First-principles data

* In2GaN3 in P3m1: DFT (PBEsol) atomic volume 14.1 Å³ per atom